Calculated properties

Task: estimate the r²SCAN+rVV10 result for Si2TeS in P1.
Answer: G 17 GPa and Young's modulus E 41 GPa

Task: estimate the DFT-r2SCAN result for WReIrB6 in Ama2.
Answer: G 250 GPa and Young's modulus E 600 GPa

Q: What does r²SCAN+rVV10 give for Pb4AsP3 in P-3?
A: The G is 15 GPa and the Young's modulus E is 38 GPa.

Q: What does r²SCAN+rVV10 give for Cu3BeTe4 in I-42m?
A: The G is 14 GPa and the Young's modulus E is 39 GPa.

Q: What does DFT-r2SCAN give for LiMgTi2VC2O3 in R3m?
A: The G is 98 GPa and the Young's modulus E is 248 GPa.

Q: What does r²SCAN+rVV10 give for half-Heusler HfCoBi?
A: The G is 76 GPa and the Young's modulus E is 193 GPa.

Q: What does DFT-r2SCAN give for NbOF3 in P2_12_12_1?
A: The G is 28 GPa and the Young's modulus E is 67 GPa.

Q: What does DFT-r2SCAN give for PdGaO2 in P6_3/mmc?
A: The G is 80 GPa and the Young's modulus E is 210 GPa.

Task: estimate the DFT-r2SCAN result for K8TaMo7O24 in Pm-3m.
Answer: G 129 GPa and Young's modulus E 321 GPa

Q: What does DFT-r2SCAN give for PaFeC2 in P4/nmm?
A: The G is 113 GPa and the Young's modulus E is 290 GPa.

Q: What does DFT-r2SCAN give for LaNiBi in F-43m?
A: The G is 40 GPa and the Young's modulus E is 103 GPa.

Task: estimate the DFT-r2SCAN result for Li2Ca2Cu3Zn12 in R-3m.
Answer: G 45 GPa and Young's modulus E 114 GPa